a tunnelling model on r2SCAN (VASP, relaxed, spin orbit: False) run on In for Si in plane 1 (site 1, with 2 Ti and 3 Si as neighbours) at a contact of amorphous Ti0.50Si0.50 on Si, sample 15 finished: log₁₀[ρc/(Ω cm²)] = -8.88
a tunnelling model on r2SCAN (VASP, relaxed) run on sample 3 of the Si/amorphous Ni₀.₅₀Si₀.₅₀ junction with Si replaced by P at site 1 of the film (neighbour shell of 1 Ni and 3 Si) finished: log₁₀[ρc/(Ω cm²)] = -8.89
a tunnelling model on r2SCAN (VASP, relaxed) run on P-on-Si defect in atomic layer 5 (site 1, next to 4 Si atoms) of the Si/amorphous Ti₀.₅₀Si₀.₅₀ junction, sample 17 finished: log₁₀[ρc/(Ω cm²)] = -9.56
a tunnelling model on HSE06 with spin–orbit coupling run on P for Si in plane 3 (site 3, with 4 Si as neighbours) at a contact of amorphous Co0.50Si0.50 on Si, sample 2 finished: log₁₀[ρc/(Ω cm²)] = -9.31
a tunnelling model on r2SCAN (our DFT code, unrelaxed) run on sulfur replacing silicon at site 1 (surrounded by 2 Ge and 2 Si) in atomic layer 1 of sample 12 of an amorphous Ti₀.₅₀(Si,Ge)0.50 contact on Si₀.₅Ge₀.₅ finished: log₁₀[ρc/(Ω cm²)] = -9.44
a tunnelling model on r2SCAN (VASP, relaxed) run on Sb for Si in plane 4 (site 1, with 4 Si as neighbours) at a contact of amorphous Ni0.50Si0.50 on Si, sample 3 finished: log₁₀[ρc/(Ω cm²)] = -9.48
a tunnelling model on r2SCAN (our DFT code, on VASP's structure) run on As-on-Ge defect in atomic layer 3 (site 1, next to 4 Ge atoms) of the Ge/amorphous Ti₀.₅₀Ge₀.₅₀ junction, sample 2 finished: log₁₀[ρc/(Ω cm²)] = -9.56
a tunnelling model on r2SCAN (VASP, relaxed, force limit: 0.015, k points: 4, spin orbit: False) run on antimony replacing silicon at site 1 (surrounded by 1 Ge and 3 Si) in atomic layer 4 of sample 4 of an amorphous Ti₀.₃₃(Si,Ge)0.67 contact on Si₀.₅Ge₀.₅ finished: log₁₀[ρc/(Ω cm²)] = -9.48
a tunnelling model on HSE06 with spin–orbit coupling run on substitutional phosphorus on silicon site 1 of the film, surrounded by 2 Ge and 2 Si atoms, in sample 11 of an amorphous Ti₀.₅₀(Si,Ge)0.50 contact to Si₀.₅Ge₀.₅ finished: log₁₀[ρc/(Ω cm²)] = -8.72
a tunnelling model on HSE06 with spin–orbit coupling run on Sb-on-Si defect in atomic layer 2 (site 1, next to 4 Si atoms) of the Si/amorphous Mo₀.₃₃Si₀.₆₇ junction, sample 4 finished: log₁₀[ρc/(Ω cm²)] = -9.05
a tunnelling model on r2SCAN (VASP, relaxed) run on substitutional boron dopant at the a-Ti₀.₅₀(Si,Ge)0.50-on-Si₀.₅Ge₀.₅ contact (wide sample 9, atomic layer 2, Si site 1, neighbouring atoms: 3 Ge and 1 Si) finished: log₁₀[ρc/(Ω cm²)] = -9.25
a tunnelling model on HSE06 with spin–orbit coupling run on wide sample 7 of the contact of amorphous Ti₀.₅₀(Si,Ge)0.50 on Si₀.₅Ge₀.₅ with Ge replaced by Ga at plane 3, site 5 (2 Ge and 2 Si neighbours) finished: log₁₀[ρc/(Ω cm²)] = -9.22
a tunnelling model on r2SCAN (VASP, relaxed, k points: 4) run on As-on-Si defect in atomic layer 4 (site 4, next to 4 Si atoms) of the Si/amorphous Ti₀.₅₀Si₀.₅₀ junction, sample 9 finished: log₁₀[ρc/(Ω cm²)] = -9.47
a tunnelling model on HSE06 with spin–orbit coupling run on In for Ge in plane 1 (site 3, with 3 Ti, 1 Ge and 2 Si as neighbours) at a contact of amorphous Ti0.62(Si,Ge)0.38 on Si0.5Ge0.5, sample 3 finished: log₁₀[ρc/(Ω cm²)] = -8.91
a tunnelling model on HSE06 with spin–orbit coupling run on substitutional Se on Ge site 3 of plane 5, with 1 Ge and 3 Si nearest neighbors, in sample 4 of an amorphous Ti₀.₃₃(Si,Ge)0.67 contact to Si₀.₅Ge₀.₅ finished: log₁₀[ρc/(Ω cm²)] = -9.40
a tunnelling model on HSE06 (VASP, unrelaxed) run on In-on-Si defect in atomic layer 2 (site 4, next to 4 Si atoms) of the Si/amorphous Mo₀.₃₃Si₀.₆₇ junction, sample 2 finished: log₁₀[ρc/(Ω cm²)] = -8.87